Computed values

Formula; Space group; System; Method; Remark; Result
CoFeZr4; I422; -; EAM (force field); doubtful: it relaxed to a cell whose proportions differ from the given one's by over 8%; V/N 18 Å^3/atom
ZrNbMo2N4; Pmm2; -; DFT-LDA; doubtful: it includes the strain energy of another functional's geometry; E_f -1.3 eV per atom
CoNiPt2; P4/mmm; -; r²SCAN+SOC; -; "DOS near E_F (about ±0.2 eV) 0.934 states/eV per atom; maximum spin magnetic moment on a single atom 2.217 μB; maximum on-site orbital magnetic moment (absolute value) 0.091 μB"
BaCCsFO3; P-6m2; -; r2SCAN meta-GGA; -; V/N 20 Å^3/atom
ordered Al0.5Ga1.5S2Te; Cm; -; r2SCAN meta-GGA; -; "average high-frequency dielectric constant 5.670; long-wavelength index of refraction (isotropic average) 2.381"
CoMoN2; P63mc; -; DFT (PBEsol); -; magnetic moment 0.2 μ_B/atom
AuInPd; F-43m; -; HSE06 hybrid DFT; -; theoretical energy gap 0.0 eV
SrHgSn; P63mc; -1% uniaxial strain along [0001]; HSE06 hybrid DFT; -; theoretical energy gap 0.0 eV